Computed values

formula; space group; method; remark; highest-frequency Γ mode without LO–TO splitting [cm^-1]
Zn₂SeTe; P3m1; r2SCAN+rVV10; without LO-TO splitting; 214
NbMo₂CN₂; P3m1; SevenNet-0 (machine-learned potential); without LO-TO splitting; 725